Calculated properties

According to r2SCAN+rVV10, Mn-doped polar orthorhombic ZrO2 (Pca2₁) with Mn on 3.12% of cation sites and charge-compensating vacancies on 1.56% of O sites (stress-free cell, one SQS of composition Zr31MnO63, uniform +P to -P reversal, polar ↔ spacer layers) has a volume per cation site (at the transition state) of 34.02 Å³ and a theoretical band gap (at the transition state) of 2.4 eV. At the r2SCAN+rVV10 level, antipolar orthorhombic (Pbca) HfO2 with La on 6.25% of the cation sites, Y on 6.25% of the cation sites and compensating vacancies on 3.12% of the O sites (stress-free, one quasi-random Hf28La2Y2O62 cell) shows a volume per cation site of 34.09 Å³. According to r2SCAN+rVV10, wurtzite-type GaN with scandium substituted on 8.33% of the cation sites ((0001) thin film, 0% epitaxial strain, one Ga44Sc4N48 SQS supercell, lowest unconstrained path found for ferroelectric switching of 48 f.u.) has a volume per cation site (at the transition state) of 23.54 Å³, a c/a ratio (at the transition state) of 1.651 and a theoretical band gap (at the transition state) of 2.4 eV. According to r2SCAN+rVV10, polar orthorhombic (Pca21) ZrO2 with Lu on 12.5% of the cation sites and compensating vacancies on 3.12% of the O sites (stress-free, one quasi-random Zr28Lu4O62 cell, uniform polarization reversal through the tetragonal structure) has a volume per cation site (at the transition state) of 34.20 Å³ and a theoretical band gap (at the transition state) of 4.1 eV. At the r2SCAN+rVV10 level, orthorhombic Pca2_1 ZrO2 with La and Ce on 6.25% and 3.12% of the cation sites and compensating V_O on 1.56% of the O sites (stress-free cell, one SQS of composition Zr29La2CeO63, uniform +P to -P reversal, polar ↔ spacer layers) shows a volume per cation site (at the transition state) of 34.87 Å³ and a theoretical band gap (at the transition state) of 2.5 eV. At the r2SCAN+rVV10 level, GaN:Zn,Si (16.7 and 16.7 cat%, respectively), layered hexagonal structure with the layers fixed flat (fully relaxed, single Ga32Zn8Si8N48 SQS) shows a volume per cation site of 21.54 Å³ and a c/a ratio of 1.416. According to r2SCAN+rVV10, layered hexagonal AlN doped with 16.7 cat% Y, held flat (fully relaxed, single Al40Y8N48 SQS) has a volume per cation site of 21.86 Å³ and a c/a ratio of 1.287. According to r2SCAN+rVV10, neodymium-doped zinc blende GaN, 4.17 at.% on the cation sublattice (fully relaxed, single Ga46Nd2N48 SQS) has a volume per cation site of 23.22 Å³. At the r2SCAN+rVV10 level, charge-compensated Sb-doped tetragonal ZrO2 (P42/nmc) with Sb on 6.25% of cation sites and vacancies on 1.56% of O sites (fully relaxed, single Zr30Sb2O63 SQS) shows a volume per cation site of 34.02 Å³. According to r2SCAN+rVV10, layered hexagonal (held flat) Al0.67Sc0.33N with In on 8.33% of the cation sites (stress-free, one quasi-random Al28Sc16In4N48 cell) has a volume per cation site of 22.61 Å³ and a c/a ratio of 1.253. According to r2SCAN+rVV10, polar orthorhombic (Pca21) HfO2 with Mn on 6.25% of the cation sites and compensating vacancies on 3.12% of the O sites (stress-free, one quasi-random Hf30Mn2O62 cell) has a volume per cation site of 33.18 Å³, a mean polar displacement of the anions from their fluorite sites of 0.267 Å and a net spin moment of the cell (from a start with parallel spins) of 10 μB. At the r2SCAN+rVV10 level, orthorhombic Pca2_1 Hf0.5Zr0.5O2 with La and Ga on 6.25% and 6.25% of the cation sites and compensating V_O on 3.12% of the O sites (0 GPa, one Hf14Zr14La2Ga2O62 quasirandom supercell, lowest of the unconstrained ferroelectric switching paths found, 32 formula units) shows a volume per cation site (at the transition state) of 34.07 Å³ and a theoretical band gap (at the transition state) of 4.0 eV. According to r2SCAN+rVV10, Mg:HfO2 in the antipolar Pbca phase, 3.12 cation% Mg, with compensating V_O on 1.56% of O sites (epitaxially strained to the (001) plane of the polar phase at +1% biaxial strain, in its own lowest-energy orientation, single Hf31MgO63 SQS) has a volume per cation site of 33.14 Å³ and a mean in-plane stress (positive if tensile) of 3.0 GPa. According to r2SCAN+rVV10, zinc blende GaN with Yb on 33.3% of the cation sites (stress-free, one quasi-random Ga32Yb16N48 cell) has a volume per cation site of 26.00 Å³. According to r2SCAN+rVV10, wurtzite-type GaN containing Si at 12.5% of cation sites and charge-balancing cation vacancies at 4.17% of cation sites (fully relaxed, single Ga40Si6N48 SQS) has a volume per cation site of 21.97 Å³, a c/a ratio of 1.627 and a mean internal parameter u of 0.3771. At the r2SCAN+rVV10 level, (Ti, C)-codoped rock-salt AlN with 4.17% of the cations replaced by Ti and 4.17% of the anions by C (fully relaxed, single Al46Ti2C2N46 SQS) shows a volume per cation site of 16.66 Å³. According to r2SCAN+rVV10, wurtzite-type AlN with indium substituted on 8.33% of the cation sites ((0001) thin film, +1% epitaxial strain, one Al44In4N48 SQS supercell, lowest unconstrained path found for ferroelectric switching of 48 f.u.) has a volume per cation site (at the transition state) of 22.10 Å³, a c/a ratio (at the transition state) of 1.602 and a theoretical band gap (at the transition state) of 3.6 eV. According to r2SCAN+rVV10, polar o-HfO2 with 6.25% of the cations replaced by Sr, placed by filling adjacent cation planes normal to its b axis in turn, and 3.12% of the O sites vacant for compensation (lowest unconstrained ferroelectric switching pathway identified for 32 f.u., Hf30Sr2O62 supercell, zero external stress) has a volume per cation site (at the transition state) of 33.78 Å³ and a theoretical band gap (at the transition state) of 4.1 eV. According to r2SCAN+rVV10, Y:HfO2 in the antipolar Pbca phase, 12.5 cation% Y, with compensating V_O on 3.12% of O sites (fully relaxed, single Hf28Y4O62 SQS) has a volume per cation site of 33.75 Å³. According to r2SCAN+rVV10, antipolar orthorhombic (Pbca) Hf0.5Zr0.5O2 with Al on 3.12% of the cation sites and F on 1.56% of the anion sites (stress-free, one quasi-random Zr16Hf15AlO63F cell) has a volume per cation site of 33.13 Å³. At the r2SCAN+rVV10 level, wurtzite-type Al0.67Sc0.33N with gallium substituted on 50% of the cation sites (0 GPa, one Ga24Sc16Al8N48 quasirandom supercell, lowest of the unconstrained ferroelectric switching paths found, 48 formula units) shows a volume per cation site (at the transition state) of 24.48 Å³, a c/a ratio (at the transition state) of 1.568 and a theoretical band gap (at the transition state) of 2.9 eV. According to r2SCAN+rVV10, the antipolar Pbca phase of HfO2 with 6.25% Ti substitution on the cation sublattice (fully relaxed, single Hf30Ti2O64 SQS) has a volume per cation site of 32.56 Å³. At the r2SCAN+rVV10 level, HfO2, orthorhombic, space group Pbcn (No. 60) (epitaxial constraint: polar phase (011), biaxial strain +2%, orientation chosen by lowest energy for this phase) shows a volume per cation site of 36.11 Å³ and a mean in-plane stress (positive if tensile) of -2.8 GPa. According to r2SCAN+rVV10, layered hexagonal (held flat) Al0.75Sc0.25N with Y on 8.33% of the cation sites (clamped to the wurtzite phase's (0001) plane at +3% biaxial strain, one quasi-random Al32Sc12Y4N48 cell) has a volume per cation site of 21.93 Å³, a c/a ratio of 1.309 and a mean in-plane stress (positive if tensile) of -8.6 GPa.